First-principles data

compound, space group, case, functional, remark, total energy with respect to the ferromagnetically initialized calculation [meV per Cr atom]
CrPtF6, "P-1, no. 2", "AFM, alternating (100) planes", HSE06, doubtful: it includes the strain energy of another functional's geometry, -13.68